| formula | symmetry | theory | electron transport relaxation time τ<sub>e</sub> [fs] | electron mobility along the highest-mobility axis (full matrix elements) [cm² V⁻¹ s⁻¹] | conduction-band density-of-states mass from the HSE06 band structure [m0] | abs(S) at n<sub>e</sub> = 10¹⁸ cm⁻³ (same model) [μV K⁻¹] | density-of-states-mass-weighted electron mobility [cm² V⁻¹ s⁻¹] | electron mobility along the c axis of a tetragonal, trigonal or hexagonal crystal [cm² V⁻¹ s⁻¹] |
|---|---|---|---|---|---|---|---|---|
| NbKSe<sub>2</sub> | P6<sub>3</sub>/mmc, #194 | PBEsol, with HSE06's band energies | 18 | 53 | 3.73 | 630 | 330 | 53 |